{"formula": "ThHgPb", "sg": "P4/nmm", "xc": "DFT-PBEsol", "formation energy [eV per atom]": -0.21}
{"formula": "CdPb3", "sg": "Pm-3m", "xc": "DFT (r2SCAN)", "density [g/cm³]": 10.39, "states at Fermi level [per eV per atom]": 0.368}